First-principles data

formula, system, functional, computed smallest valence-to-conduction band gap at the same k-point [eV]
molybdenum telluride (MoTe₂), "2D slab, parallel-stacked bilayer, Te on top of Te", rev-vdW-DF2, 1.088